Calculated properties

| crystal | system | method | remark | result |
|---|---|---|---|---|
| gas-phase dissociative ionization e⁻ + Zn(NMe2)2 → Zn(NMe2)⁺ + NMe2 + 2 e⁻ | - | r2SCAN-D4//ωB97X-D3(BJ) | not checked against measurements | reaction threshold energy from thermochemistry at 0 K 9.89 eV |
| a regular Si atom (as a self-trapping site) near the interface of monoclinic HfO2(001) on amorphous SiO2 | 0.6 Å into the amorphous SiO2 from interface 1, at a site bonded to 4 O, Fermi level at the VBM of monoclinic HfO2 | HISS | one site in one model; not checked against measurements | formation energy from the neutral site as built, charge 0 0.00 eV |
| gas-phase reaction NiCl2 → NiCl + Cl | - | a collision-limit estimate on r2SCAN-D4//PBE0-D3(BJ) with Lindemann falloff | not checked against measurements | log10(k_max / s⁻¹) at 300 °C in 100 Pa N₂, with k_max an upper bound on the rate constant -26.0 |
| the reaction SiBr3I* → SiBr3* + I* on Si-terminated C49-TiSi2(021) (axes a < c < b) | - | RPBE//rev-vdW-DF2 | the reactant is unbound in this method, so this means little | E_TS − E_IS, with the adsorbed reactant as initial state 0.07 eV |
| InGaZnO₄ (amorphous, low density, 5.24 g/cm³) | In atom (neighbours O at 2.08, 2.09, 2.21 and 2.31 Å; H at 1.80 Å; nearest metal Zn at 3.15 Å; 1.8 Å from the defect) at an O vacancy holding one H (charge +1; as H on metal; the missing O was bonded to 2 In and 2 Zn; nearest metals In at 2.2 Å, Zn at 2.3 Å, Zn at 3.2 Å, In at 3.3 Å and Ga at 3.5 Å) | r2SCAN ΔSCF | not checked against measurements; a learned potential made the glass; includes a lasting rearrangement of the glass; without the cell's charged background, about 0.2 eV higher per unit of positive charge | In 3d core-level binding energy shift relative to the In average in the defect-free film 0.03 eV |
| short-circuited Ir(001)/wurtzite AlN(0001)/Ir(001) capacitor | 8 cation monolayers numbered in the direction of the polarization, single-domain state, abrupt contacts to face-centred cubic Ir strained onto the film | r2SCAN+rVV10 | not checked against measurements | local density of states at the Fermi energy in cation plane 1 0.013 per eV per cation; local density of states at the Fermi energy in cation plane 2 0.00098 per eV per cation; local density of states at the Fermi energy in cation plane 3 0.00010 per eV per cation; local density of states at the Fermi energy in cation plane 4 2.8e-05 per eV per cation; local density of states at the Fermi energy in cation plane 5 0.00010 per eV per cation; local density of states at the Fermi energy in cation plane 6 0.00057 per eV per cation |
| oxygen vacancy in 5:1:6 amorphous In-Ga-Zn oxide (In:Ga:Zn cation ratio) | independent structural model 5 with 162 atoms | HISS + transition-state theory with r2SCAN prefactors | a learned potential made the glass; not checked against measurements | log10 of the defect diffusivity in cm²/s, charge +2, 100 °C -16.8; log10 of the defect diffusivity in cm²/s, charge +2, 200 °C -13.4; log10 of the defect diffusivity in cm²/s, charge +2, 300 °C -11.2; log10 of the defect diffusivity in cm²/s, charge +2, 400 °C -9.7 |
| gas-phase reaction Hdmpd → CH3C(CH3)CHCCH2 + CH3 | Hdmpd: 2,4-dimethyl-1,3-pentadiene, dmpd: 2,4-dimethylpentadienyl | r2SCAN-D4//PBE0-D3(BJ) | - | reaction enthalpy Δ_rH at T = 298 K 318.7 kJ/mol |